Calculated properties

Formula & Space group & Functional & Volume [Å³/atom] \\
\hline
BAl$_3$P$_4$ & Amm2 & HSE06 & 18.1 \\